Formula  Space group  Functional  Hill shear modulus [GPa]  VRH Young's modulus [GPa]  Stiffness matrix element C11 [GPa]  Stiffness matrix element C12 [GPa]  Stiffness matrix element C13 [GPa]  Stiffness matrix element C33 [GPa]
CaMgNiGa2  P4/mmm  PET-OMat-S (machine-learned potential)  25.48  66.51  154.5  24.76  6.65  131.4
tetragonal Al4Pd3CoSr2  #115  PET-OMat-S (machine-learned potential)  25.19  67.85  109.6  48.96  63.32  94.33